Q: What does r2SCAN give for NbMoCo₆ (P6̄m2, No. 187)?
A: The lowest optical phonon at the zone centre (negative if imaginary) is 137.1 cm⁻¹.

Task: estimate the PBEsol result for BaPb₂P₂ (P3̄m1, No. 164).
Answer: lowest optical phonon at the zone centre (negative if imaginary) 56.70 cm⁻¹

Q: What does MACE-MPA-0 (machine-learned potential) give for RuGe₂ (I4/mmm, No. 139)?
A: The lowest optical phonon at the zone centre (negative if imaginary) is 122.7 cm⁻¹.

Q: What does PBEsol give for MoTaC2 (P-3m1)?
A: The lowest optical phonon at the zone centre (negative if imaginary) is 144.9 cm⁻¹, the resistivity from phonons at 300 K (in the basal plane) is 36.36 μΩ cm, the resistivity from phonons at 300 K (along c) is 40.85 μΩ cm, the electron-phonon coupling constant λ is 0.922 and the electrons' mean free path at 300 K is 2.634 nm.